Computed values

| Compound | Space group | System | Functional | Remark | Result |
|---|---|---|---|---|---|
| Co2Cu4Pt | P1 | - | optB88-vdW | doubtful: it includes the strain energy of another functional's geometry | enthalpy of formation 0.06 eV per atom |
| Mg2O6ScTa | R3 | Ti_Sc center, 1 in every 4 substituted | PET-OMat-S+D3(BJ) (machine-learned potential) | - | substitution energy 1.33 eV |
| CaNi2O8P2 | R-3 | Na_Ca center, 1 in every 4 substituted | r2SCAN+rVV10 | - | substitution energy 4.90 eV |
| Al3NiRu2 | P4/mmm | (110)-oriented surface, 8.4 Å thick | HSE06 | doubtful: it includes the strain energy of another functional's geometry | surface energy γ 2.32 J m⁻² |
| Rb4SSe | R-3m | (11-20)-oriented surface, 11.0 Å thick | LAK | - | theoretical lowest direct band-gap energy E_dir 1.893 eV |
| CCrMoN | P-3m1 | V_Mo (q = 0) center (next to 6 C), 32 atoms per supercell, pure elements as reference | PBEsol | - | formation energy E_f 4.36 eV |
| Sc3Ga2Al3N8 | P3m1 | neutral Ga vacancy (site 1 of 2), 64-atom cell | r2SCAN+D3(BJ)-ATM | - | total spin moment ms of the cell 3 μ_B; largest local spin magnetic moment μ_spin 0.658 μ_B |
| Co3Pt2Ni3 | Pmmm | - | PBEsol | - | V/N 11.7 A^3/atom |